First-principles data

Within LDA, CaLa2Zn3 [P4/mmm] is found to have a computed energy gap of 0.00 eV. a KZnSb(11-20) slab [P63/mmc] (film thickness 4.5 Å) was studied in PBEsol, where its computed energy gap equals 1.38 eV. Within r2SCAN, Ca3Sn [P63/mmc] is found to have a computed energy gap of 0.00 eV. AuBi2Sb [R-3m] was studied in HSE06, where its computed energy gap equals 0.00 eV. an Y2Au(001) slab [Pnma] (film thickness 13.3 Å) was studied in HSE06, where its computed energy gap equals 0.00 eV. a MgCd2Zn2Se5(11-20) slab [R3m] (film thickness 8.3 Å) was studied in HSE03, where its computed energy gap equals 2.46 eV. Within HISS, the (001) surface of TiTa6W5 [Immm] (20.5 Å film) is found to have a computed energy gap of 0.00 eV. a Sc5BiSe4(100) slab [Immm] (film thickness 7.8 Å) was studied in HSEsol, where its computed energy gap equals 0.00 eV.